DFT results

GaSb-I, complex of antimony-site silicon and an interstitial hydrogen atom, charge state 0, C_3v symmetry
functional: RPBE at r2SCAN's lattice
defect bond length d_H-Si from a single-k-point calculation in the 64-site supercell: 1.559 Å